According to r2SCAN, RaSbO2Br [Cmcm] has an E above hull of 0.0 meV per atom, a cohesive energy E$_{c}$ of 4.36 eV atom⁻¹, a crystal density of 6.38 g/cc and an E$_{form}$ (SOC) of -2.145 eV atom⁻¹.
At the r2SCAN level, La1 Ni2 Zn1 [R$\bar{3}$m] shows an imaginary dielectric function ε$_{2}$ (interband only) at 3 eV of 12 and an imaginary dielectric function ε$_{2}$ (interband only) at 5 eV of 4.6.
At the r2SCAN level, La1 Mg1 Rh1 Sn2 [P4/nmm] shows a (ρλ)_max (worst transport axis) of 50.9 ×10⁻¹⁶ Ω m².
According to r2SCAN, Co2ZnGa [I4/mmm] has a plasma energy of 4.00 eV, an rms electron group velocity at E$_{F}$ of 3.69 ×10⁵ m/s, a product of resistivity and mean free path of 11.9 ×10⁻¹⁶ Ω m², a smallest intraband plasma frequency of 3.60 eV, a largest principal value of ω$_{p}$ of 4.18 eV and a ρλ product along the best axis of 10.4 ×10⁻¹⁶ Ω m².
According to r2SCAN, ScRhPtAl [F-43m] has a density of states at the Fermi level with spin-orbit coupling of 0.66 per eV per atom and an atomization energy per atom with SOC of 5.64 eV atom⁻¹.
At the r2SCAN level, H8 Lu1 N4 Rb1 [C2/c] shows a number of electrons in occupied 4p states per Rb atom of 6.0, a centre of gravity of the occupied Rb 4p states with respect to the top of the valence band of -10.09 eV, a number of electrons in occupied 5d states per Lu atom of 1.2, a centre of gravity of the occupied Lu 5d states with respect to the top of the valence band of -2.40 eV, a number of electrons in occupied 4f states per Lu atom of 14 and a centre of gravity of the occupied Lu 4f states with respect to the top of the valence band of -2.07 eV.
At the r²SCAN+rVV10 level, Ba2AgSb2 [C2/m] shows a closest Ag–Sb contact distance of 2.74 Å and a closest Ba–Sb contact distance of 3.50 Å.
At the r²SCAN+rVV10 level, K2CeI6 [R-3] shows a zz component of the I electric-field-gradient tensor in its principal axis system of 9.87 ×10²¹ V/m², an EFG asymmetry parameter η at the I site of 0.18, a magnitude of e²qQ/h at the I site of 164 MHz and a max. NQR freq. (I) of 48.9 MHz.
According to r²SCAN+rVV10, Ba1 Ca1 Cd1 Cl6 [P$\bar{3}$1c] has a number of electrons in occupied 5p states per Ba atom of 6.0, a centre of gravity of the occupied Ba 5p states with respect to the top of the valence band of -10.37 eV, a number of electrons in occupied 4d states per Cd atom of 10, a centre of gravity of the occupied Cd 4d states with respect to the top of the valence band of -6.09 eV, a number of electrons in occupied 3p states per Cl atom of 5.8 and a centre of gravity of the occupied Cl 3p states with respect to the top of the valence band of -0.94 eV.
According to r²SCAN+U, Cr1 Cu2 In1 O4 [P$\bar{3}$m1] has a B/G of 3.11, a P-wave velocity V$_{P}$ of 6.06 km/s, a transverse speed of sound of 2.88 km/s, a Debye velocity of 3.24 km/s, a Debye temperature θ$_{D}$ of 417 K and a lower limit of lattice thermal conductivity of 1.2 W/mK.
According to r2SCAN, MgAg5Au4 [P-1] has a (ρλ)_max (worst transport axis) of 12.0 ×10⁻¹⁶ Ω m².
At the r²SCAN shifted to the HSE06 gap level, Cu1 Gd1 O2 [P6$_{3}$/mmc] shows a long-wavelength limit of the optical refractive index n$_{∞}$ of 2.09, a high-frequency dielectric constant ε$_{∞}$ of 4.38, a RI at 589 nm of 2.18, a static electronic birefringence of 0.133, a Δn(589 nm) of 0.170 and an Abbe value of 16.
According to r2SCAN, Ce2 Ni3 Os1 Si4 [P$\bar{4}$m2] has a size of the spin moment per cerium atom with spin-orbit interaction included of 0.55 μ_B.
According to r2SCAN, Co1 Fe1 Ir2 [I4/mmm] has a closest Co–Ir contact distance of 2.61 Å and a closest Fe–Ir contact distance of 2.61 Å.
According to r2SCAN, Ge4 La2 Pd3 Pt1 [P$\bar{4}$m2] has a real part of the dielectric function at 633 nm of -2.5 and an ε$_{2}$ at 633 nm of 12.
At the r2SCAN level, Al1 Au2 Ca1 Zn1 [I$\bar{4}$m2] shows a width of the hyperbolic frequency range of 0.00 eV and an interband ε$_{2}$ averaged over 800–2500 nm of 34.